According to RPBE, Re5/Ta(110) (lowest form found, unreacted with the surface) (remark: the same calculation in r2SCAN+rVV10 missed its lab check) has an E$_{b}$/n relative to isolated adatoms (positive = attractive) of 0.12 eV, a single-atom removal energy, referenced to an isolated adatom on the surface of 0.34 eV, an E$_{f}$/atom, referenced to the bulk metal of 0.61 eV, an average binding energy per atom of the supported cluster, free-atom reference (positive = bound) of 6.43 eV and a fragmentation energy into adsorbed clusters of 3 and 2 atoms of 0.72 eV.

According to HSE06-D3(BJ)//r2SCAN+rVV10, the etch step (*Si)SiF3 + F2(g) → *SiF + SiF4(g) (F2 breaking the last Si-Si back bond; once the site has reacted with 2 HF) on Si(110) with a monolayer of H (one on each outermost Si atom) (1.25 nm² cell) (remark: its k-points omit Γ, so the gap may be too wide) has a calculated band gap of the thin slab before the reaction step, including surface states of 2.50 eV, an E$_{HOMO}$ − E$_{vac}$ of the slab before reaction of -5.79 eV and an E$_{LUMO}$ − E$_{vac}$ of the slab before reaction of -3.29 eV.

According to BEEF-vdW on rev-vdW-DF2 geometries, an ordered monolayer of the phosphonic acid C6H6F9O3P (R-PO(OH)2 → RPO3H* + H*, R = 1H,1H,2H,2H-perfluorohexyl, H* on a surface anion) on unmodified ZrO$_{2}$($\bar{1}$11) in the monoclinic phase (3.38 molecules per nm², 3 per cell) (remark: not checked against measurements) has a per-molecule reaction energy ΔE$_{r}$ (from the uncoated surface and gaseous reactant, ΔE$_{r}$ < 0 favorable) of -2.95 eV.

According to DFT-HSE06, a P vacancy near the interface between Al$_{2}$O$_{3}$ and In-terminated InP(001) (4.9 Å into the InP from interface 2, the lower cation-terminated (001) face of InP against Al2O3, at a site bonded to 4 In) (remark: one site in one model) has a total spin magnetic moment (q = 0) of 1 Bohr magnetons, a d(In–In), shortest across the vacancy in the 0 charge state of 3.29 angstrom and a largest Hirshfeld atomic magnetic moment, on In, in charge state 0 of 0.21 Bohr magnetons.

At the ωB97X-D3(BJ) level, an intermediate of the gas-phase ligand exchange HfI4 + TiCl4 → HfClI3 + TiCl3I (singlet, with both the old and the new bonds) shows a Ti-I internuclear distance for the bond formed in going from reactants to products of 2.70 angstrom and a Ti-I MBO (bond formed on reaction) of 0.81.

At the ωB97M-V/SMD//B3LYP-D4 level, the aqueous cleavage of the Si-Si bond of Si(OH)3-SiH2CH3 (a cluster model of carbon-doped silicon) by HF2⁻ (3 further explicit waters, etchant at 1 mol/L, associative path) (remark: this method missed its lab check) shows a complexation free energy at 25 °C (reactant complex minus separated reactants) of 10.5 kJ mol⁻¹, a ΔG‡(TS1) vs. separated reactants (Si–F formation + H transfer, 25 °C) of 55.0 kJ mol⁻¹, a ΔG$_{IM}$ relative to the sum of the isolated reactants (adduct intermediate, T = 25 °C) of 26.7 kJ mol⁻¹, a ΔG(TS2) vs. separated reactants (Si-Si breaks, H transfer, 25 °C) of 84.8 kJ mol⁻¹ and a G(product complex) − G(separated reactants) at 25 °C of -111.5 kJ mol⁻¹.

According to DFT-r2SCAN, a Zn atom (bonded to 4 O; 3.79 Å from the defect) at an O vacancy holding one H (charge +1; as H on metal; the missing O was bonded to 1 In, 1 Ga and 2 Zn; nearest metals Zn at 1.9 Å, Zn at 2.0 Å, Ga at 2.4 Å, In at 2.4 Å and Zn at 2.9 Å) in a-InGaZnO (In:Ga:Zn = 1:3:6) (remark: such values missed their lab check; a learned potential made the glass) has a nuclear quadrupole coupling constant C_Q of ⁶⁷Zn of 23.8 MHz and a η$_{Q}$ of 0.56.

According to r2SCAN ΔSCF on r2SCAN+rVV10 geometries, an Al atom (in C2H6Al; bonded to 2 C, and to O of the surface) of reacted AlMe3 (split into C2H7AlO (with OH from the slab, with no bond to the surface) and CH3 (on Si)) on OH/H-terminated Si$_{0.5}$Ge$_{0.5}$(100) (OH on Si and H on Ge of each dimer, alternating sides along the row) (coverage 0.82 per nm²) (remark: its lab check passed, but had no case like this; one random arrangement of the alloy; its calibration, in a metal, may not carry over; other products may be lower) has a binding energy E$_{b}$ of the aluminum 2p3/2 level with respect to the vacuum level of the surface without adsorbates (calibrated to one measured line) of 77.82 eV.

According to rev-vdW-DF2 on r2SCAN+rVV10 geometries, single Sr atom on freestanding monolayer 1H-MoTe$_{2}$ with a V_Mo defect (remark: the same calculation in r2SCAN+rVV10 missed its lab check) has a depth of the deepest binding site below the free-atom energy (positive if bound) of 3.70 eV, a transition-state energy for penetration relative to the free atom of -1.42 eV, a relative energy of the deepest site (zero: adatom on pristine sheet) of -2.78 eV and a transition-state energy for passing through the sheet, relative to an adatom on the pristine sheet of -0.49 eV.

According to ωB97M-V//r2SCAN+rVV10, the reaction SiH4(g) + Cl* → SiH3* + HCl(g) (exchange with a surface group; the two bonds swap partners) at a surface Sn atom next to Ge on chlorine-passivated germanium (001) surface with 2×1 periodicity (2.56 nm² cell) (remark: not checked against measurements) has an E$_{ads}$ of the unreacted molecule (negative = bound) of -0.24 eV, a ΔE$_{rxn}$ from the separated reactants to the separated products of 0.15 eV, an E$_{rxn}$ with the gaseous product still adsorbed, relative to the separated reactants of 0.01 eV and an energy required to desorb the gaseous product of 0.15 eV.

According to rev-vdW-DF2, adsorbed Hf(NH)Br$_{3}$ on Hf/N-terminated HfN(100) has a minimum adsorbate–surface Hf–N distance of 2.11 angstrom, a d$_{min}$(Hf_ads-Hf_surf) of 3.07 angstrom, a minimum adsorbate–surface Br–Hf distance of 2.78 angstrom, a minimum adsorbate–surface N–Hf distance of 2.12 angstrom, a length of the longest Hf-Br bond within the adsorbed species of 2.77 angstrom and a d_Hf–N of the adsorbed species of 1.98 angstrom.

According to transition-state theory on PBEsol, a lone Pb ad-atom on Pd(111) (remark: the same calculation in r2SCAN+rVV10 missed its lab check on barriers; only a scale, as the barrier is under 3 kT) has a per-path rate constant for hopping in the lowest-barrier direction at 250 °C of 1e+11 s⁻¹ and a per-path rate constant for hopping in the lowest-barrier direction at 400 °C of 1.7e+11 s⁻¹.